DFT results

crystal & space group & theory & heat of formation [eV per atom] \\
\hline
Zn15Li17N16 & Cmm2 & DFT (r2SCAN) & -0.39 \\